We ran rev-vdW-DF2 on the reaction MoO2(acac)2* → MoO(acac)2* + O* on Mo(110) precovered with 1.7 acac per nm² (1.75 nm² cell, acac: acetylacetonate) (remark: the saddle has no imaginary mode on a rigid slab; the layer rearranges into a higher form than its reference, and a lower one may exist; the search may have missed a lower arrangement of the layer) and found that its TS Mo···O distance (bond cleavage) is 2.27 angstrom, its Bader charge on the adsorbate in the transition state (net) is -3.33 e and its ZPE(TS) − ZPE(reactant state) is -0.06 eV.
When MoO₂* → MoO* + O* on Si-terminated Mo₃Si(110) with 11.8 O nm⁻² preadsorbed (1.35 nm² of surface per periodic cell) is calculated with rev-vdW-DF2 (remark: the layer has a lower arrangement that the search missed; the surface itself rearranges; the layer rearranges into a higher form than its reference, and a lower one may exist), the TS Mo···O distance (bond cleavage) is 2.69 angstrom, the magnitude of the imaginary frequency at the transition state in the rigid-slab approximation is 139 cm-1, the Bader charge on the adsorbate in the transition state (net) is -2.06 e and the ZPE(TS) − ZPE(reactant state) is -0.03 eV.